compound & symmetry & system & theory & remark & result \\
\hline
clean (110) facet of W & - & reaction Hf(NMe2)4 → C8H23HfN4* + H* (by C-H scission; Hf(NMe2)4 = tetrakis(dimethylamido)hafnium) at a full inhibitor layer of thiophene (bound by thiophene → C4H4S*; 2.7 per nm²), less one molecule per cell,, 1.48 nm² cell, gas at 10 Pa & transition-state theory on optB88-vdW//r²SCAN+rVV10 & not checked against measurements; assumes that the H is carried off; with estimated vibrations & log10 of the net rate per site in s⁻¹, ignoring competing reactions (150 °C) -0.2; log10 of the net rate per site in s⁻¹, ignoring competing reactions (250 °C) -1.4; log10 of the net rate per site in s⁻¹, ignoring competing reactions (350 °C) -2.3 \\
InP & F$\bar{4}$3m & Sb on In's site at the coherent twin boundary on (111), a rotation twin, charge 0 & PBEsol on rescaled r²SCAN geometries (VASP) & not checked against measurements & segregation energy (on the site nearest the fault plane, negative if bound) -0.028 eV; segregation energy (on the lowest site near the fault, negative if bound) -0.076 eV \\